Calculated properties

- Hf₆CN [P312, no. 149]: SevenNet-l3i5 (machine-learned potential) bulk modulus 115 GPa
- Sr₂PtH₆ [Cmce, no. 64]: r2SCAN average volume per atom 12.1 Å^3/atom
- LiCaInF₆ [P3, no. 143]: SevenNet-l3i5 (machine-learned potential) average volume per atom 11.5 Å^3/atom
- SrBiCuS₂Te [Cmcm, no. 63]: r2SCAN ΔHf -0.91 eV/atom
- Y₃Rh₂PdIn₃(101̄0) slab [P6̄2m, no. 189], 19.4-Å-thick slab: WC density of states N(E) averaged over approximately EF ± 0.2 eV 0.686 states/eV per atom
- Rh₂Cu₅(100) slab [C2/c, no. 15], 11.4-Å-thick slab: PET-OMat-S (machine-learned potential) surface energy σ 1.72 J/m2
- Pt₄NiGa(010) slab [Cmmm, no. 65], 11.1-Å-thick slab: PBEsol density of states N(E) averaged over approximately EF ± 0.2 eV 0.965 states/eV per atom, spin polarisation in the vicinity of the Fermi level -24.89 %, largest local spin magnetic moment μ_spin 0.637 μ_B
- Ga₅AlSb₆ [Pmm2, no. 25], neutral interstitial O atom, supercell size: 24 atoms, reference: pure elements: MACE-MPA-0 (machine-learned potential) formation energy -2.06 eV
- VRh₆Al [P4/mmm, no. 123], neutral Al antisite on the vanadium site, supercell size: 32 atoms: rMS-RPBEl density of states N(E) averaged over approximately EF ± 0.4 eV 0.809 states/eV per atom
- NaSr3Be3B3O9F4 [R3m]: DD-r²SCANH theoretical widest band gap in the vicinity of the Fermi level 9.245 eV, theoretical energy separation between the highest filled and lowest empty states 9.245 eV
- Ga₅Al₂P₄Sb₃ [Cm, no. 8], neutral Ga antisite on the P site (site 1 of 4), supercell size: 42 atoms: r2SCAN (remark: doubtful: the moment doesn't fit the electron count, so bands are partly filled on this k-mesh) net spin magnetic moment per cell 0.723 μ_B, largest local spin magnetic moment μ_spin 0.122 μ_B
- FeAl [Imma], (001) surface, 8.2 Å film: PBEsol+DMFT largest lasting magnetic moment of any d shell in the paramagnetic regime 1.981 μ_B, maximum equal-time d-shell moment 2.371 μ_B
- HfRhP [P31m, no. 157], neutral P monovacancy (next to 6 Hf and 3 Rh), supercell size: 27 atoms, reference: pure elements: PBEsol formation energy 4.29 eV
- La₂PdO₂(100) slab [I4/mmm, no. 139], 3.9-Å-thick slab: PBEsol electron affinity 2.40 eV
- Na₄NpO₅ [I4/m, no. 87]: TASK largest local spin magnetic moment μ_spin 1.414 μ_B
- Mn₄AuC₂As(112̄0) slab [P6̄m2, no. 187], 4.4-Å-thick slab: HSE12s density of states N(E) averaged over approximately EF ± 0.2 eV 0.199 states/eV per atom, spin polarisation in the vicinity of the Fermi level 86.78 %, largest local spin magnetic moment μ_spin 3.877 μ_B
- hexagonal LaH₃O₃(0001) slab, 5.7-Å-thick slab: PBEsol surface energy σ 0.65 J/m2
- Rb₂MnHgCl₆ [Fm3̄m, no. 225]: PBEsol (remark: not the ground state) ν (Hill average) 0.372, longitudinal sound velocity vl (polycrystalline) 3.523 km s⁻¹, polycrystalline transverse sound velocity 1.593 km s⁻¹, θD^el 179.1 K
- Ti₂RuAu(110) slab [P4/mmm, no. 123], 4.3-Å-thick slab: BEEF-vdW density of states N(E) averaged over approximately EF ± 0.2 eV 1.194 states/eV per atom
- TaWMo₂N₄ [C2, no. 5], neutral W antisite on the Mo site (site 2 of 2), supercell size: 24 atoms, reference: pure elements: SOGGA (remark: doubtful: it includes the strain energy of another functional's geometry) formation energy 0.43 eV
- ScTiCu4GaAl [P4/mmm], Pb substituting for Al, 1 in 4: PBEsol substitutional energy 1.73 eV
- Cd₂Zn₄SeTe₅ [P1, no. 1], Sb-for-Zn substitution (site 1 of 4), 1/8 substitution: HSE06 theoretical widest band gap in the vicinity of the Fermi level 0.724 eV, theoretical energy separation between the highest filled and lowest empty states 0.000 eV
- TiAuCuIn [F4̄3m, no. 216]: PBEsol average volume per atom 16.3 Å^3/atom
- YRhGa [Pnma]: LDA theoretical band gap 0.00 eV